Experiment gives ZrO2 (phase not stated) an electron affinity of 2.07 eV. We ran r2SCAN meta-GGA on the (100) surface of ZrO2 (P42/nmc) (9.1 Å film) and found that its CBM depth below vacuum is 1.98 eV.

When a (101) film of TiO2 (about 10 Å thick, with S for the outermost O) is calculated with DFT (PBEsol), the IP is 7.20 eV.